When As3LaSb2 [#187] (+1.5% equibiaxial strain in (10-10), other strain components zero) is calculated with DFT-r2SCAN, the D(E) averaged from about 0.2 eV below to about 0.2 eV above E_F is 0.277 states/eV per atom, the ΔE vs. the undeformed cell is 5.373 meV/atom and the average of the two in-plane principal stresses (tension taken as positive) is 2.209 GPa.

We ran DFT-r2SCAN on AgNiS2Se2 [#10] and found that its D(E) averaged from about 0.2 eV below to about 0.2 eV above E_F is 0.493 states/eV per atom.

When Mo4SSe7 [Pm] (+2.4% uniaxial strain along [100]) is calculated with rVV10, the m_h* (harmonic average over directions) is 0.835 m0.

We ran DFT-PBEsol on Ge2O8SiSn [#71] and found that its a is 5.850 angstrom, its lattice parameter b is 6.257 angstrom, its unit-cell parameter c is 6.387 angstrom, its mass density is 5.967 g cm⁻³ and its average nearest-neighbour interatomic distance is 1.851 angstrom.